Simulation summary

## Si, tungsten at an interstitial site, charge-neutral
HSE06 results
remark: from a small supercell, whose images affect the defect strongly
on-site force constant of W (in any direction): 17.6 eV/Å²

## C (space group Fd-3m), W on C's site, neutral, 2 unpaired electrons
HSE06 results
remark: from a small supercell, whose images affect the defect strongly
on-site force constant of W (in any direction): 51.5 eV/Å²

## diamond-cubic Ge (space group Fd-3m), W on Ge's site, neutral, 2 unpaired electrons
r2SCAN results
on-site force constant of W (in any direction): 15.9 eV/Å²

## BN (space group F-43m, cubic), tungsten on the boron site, charge state q = 0, spin S = 1/2
PBEsol results
remark: from a small supercell, whose images affect the defect strongly; the force constants are rough; sensitive to a small gap between the defect's levels
on-site force constant of W (softest direction): 32.5 eV/Å²
on-site force constant of W (intermediate direction): 42.8 eV/Å²
on-site force constant of W (stiffest direction): 47.6 eV/Å²

## zinc-blende InP (space group F-43m), W on In's site, charge +1, 2 unpaired electrons
HSE06 results
on-site force constant of W (in any direction): 17.9 eV/Å²

## sapphire (Al<sub>2</sub>O<sub>3</sub>), tungsten on the aluminum site, neutral charge state, spin magnetic moment 3 μ<sub>B</sub>
r2SCAN results
on-site force constant of W (softest direction): 32.5 eV/Å²
on-site force constant of W (intermediate direction): 39.0 eV/Å²
on-site force constant of W (stiffest direction): 39.0 eV/Å²

## 3C-SiC (space group F-43m), W on C's site, charge +4, W relaxed off the site, like an interstitial beside a vacancy
PBEsol results
on-site force constant of W (softest direction): 26.8 eV/Å²
on-site force constant of W (intermediate direction): 38.7 eV/Å²
on-site force constant of W (stiffest direction): 38.7 eV/Å²

## monoclinic HfO<sub>2</sub>, tungsten on the hafnium site, in the q = +2 charge state
PBEsol results
on-site force constant of W (softest direction): 35.2 eV/Å²
on-site force constant of W (intermediate direction): 36.3 eV/Å²
on-site force constant of W (stiffest direction): 39.0 eV/Å²

## zinc-blende GaP (space group F-43m), W on Ga's site, charge +1, 2 unpaired electrons
PBEsol results
remark: from a small supercell, whose images affect the defect strongly
on-site force constant of W (in any direction): 20.2 eV/Å²

## aluminum nitride AlN, tungsten at an interstitial site, charge-neutral
r2SCAN results
on-site force constant of W (softest direction): 31.2 eV/Å²
on-site force constant of W (intermediate direction): 54.8 eV/Å²
on-site force constant of W (stiffest direction): 54.8 eV/Å²